With PBE, we obtain for an ultrathin sheet of STeW (space group C2/m) (2-layer slab) an IP of 4.57 eV.
Calculations on a (010) slab of AsGaInP (space group Cm) (thickness t = 4.1 Å) with r2SCAN yield an IP of 5.75 eV.
Calculations on a (100) slab of theta-Al2O3 (space group C2/m) (thickness t = 5.8 Å) with PBEsol yield an IP of 7.04 eV.
Calculations on a sheet of MoS2 with HSE06 yield an IP of 6.32 eV.
With RPBE, we obtain for the (11-20) surface of YAlO3 (space group R-3c) (10.6 Å film) an IP of 6.30 eV.
Calculations on a (001) slab of Al4GeO8 (space group C2/m) (thickness t = 15.2 Å) with PBE yield an IP of 6.58 eV.
Calculations on a (11-20) slab of Al2GaIn2P5 (space group R3m) (thickness t = 8.0 Å) with PBEsol yield an IP of 5.50 eV.
With PBE+D3(BJ), we obtain for an ultrathin sheet of SSeW (space group C2/m) (2-layer slab) an IP of 5.06 eV.
With PBEsol, we obtain for a (110) slab of Ag3Br2I (space group I4/mmm) (thickness t = 5.8 Å) an IP of 5.51 eV.
Calculations on an ultrathin sheet of beta-H2NiO2 (1-layer slab) with r2SCAN yield an IP of 2.81 eV.
With rev-vdW-DF2, we obtain for an ultrathin sheet of AsS6TaV2 (space group Cm) (1-layer slab) (remark: doubtful) an IP of 3.91 eV.
Calculations on an ultrathin sheet of HO2Sc (space group Cmc21) (1-layer slab) with LAK yield an IP of 5.47 eV.
Calculations on a (010) slab of ordered Sc0.5Ga0.5N (space group Pmmn) (thickness t = 9.0 Å) with LDA yield an IP of 4.61 eV.
With PBE0@PBE, we obtain for an ultrathin sheet of BiSbSe2Te (space group C2/m) (1-layer slab) an IP of 6.19 eV.
With PBE, we obtain for a (110) slab of cubic InN (thickness t = 10.7 Å) an IP of 5.20 eV.
With PBE, we obtain for a (11-20) slab of ordered LiCl0.6Br0.4 (space group R-3m) (thickness t = 7.2 Å) an IP of 6.60 eV.
Calculations on a neutral S-on-Se antisite (site 4 of 7) in a sheet of Sn4SSe7 (36-atom cell) with PBE (remark: doubtful) yield an IP of 6.13 eV.
Calculations on a (101) slab of tetragonal PtS (thickness t = 9.0 Å) with WC yield an IP of 5.46 eV.
With PBEsol, we obtain for a (11-20) slab of ordered Mg0.5Zn0.5O (space group R3m) (thickness t = 6.5 Å) an IP of 5.58 eV.
Calculations on a sheet of Sn4Se3S5 (space group Cm) (1 layer) with PBE+D3(BJ) (remark: doubtful) yield an IP of 6.28 eV.
Calculations on an ultrathin sheet of MnReS4 (space group P-1) (1-layer slab) with LDA yield an IP of 5.88 eV.
Calculations on the (001) surface of KO4Br (space group I41/a) (13.0 Å film) with PBEsol yield an IP of 7.60 eV.
With PBE, we obtain for a (100) slab of KLaO3Pd (space group C2/m) (thickness t = 13.0 Å) an IP of 2.89 eV.
With HSE06@PBE, we obtain for a (110) slab of sinoite (N2OSi2) (thickness t = 4.7 Å) an IP of 7.70 eV.
With r2SCAN, we obtain for a (11-20) slab of MgN2Sn (space group R3m) (thickness t = 6.7 Å) an IP of 5.20 eV.
Calculations on a sheet of CdI2O6 (space group P212121) (2 layers) with PBE+D3(BJ) yield an IP of 6.25 eV.
Calculations on a sheet of SiS2 (space group P42/nmc) (1 layer) with HSE06@PBE yield an IP of 6.25 eV.
With r2SCAN, we obtain for a (001) slab of rutile HfO2 (thickness t = 9.7 Å) an IP of 6.27 eV.
Calculations on an ultrathin sheet of Br2Pb with PBE yield an IP of 7.00 eV.
With HSEsol, we obtain for the (100) surface of AuPS4 (space group I-4) (13.1 Å film) an IP of 6.48 eV.
As measured, InSb (F-43m) has an ionisation energy of 4.8 eV (photoemission threshold). With WC, we obtain for a (10-10) slab of wurtzite InSb (space group P63mc) (thickness t = 11.9 Å) an IP of 4.45 eV.
Experimentally, ZnO (P63mc) has an ionisation energy of 7.82 eV (photothreshold). With HSE06@PBE, we obtain for the (001) surface of rock-salt ZnO (space group Fm-3m) (8.7 Å film) an IP of 6.62 eV.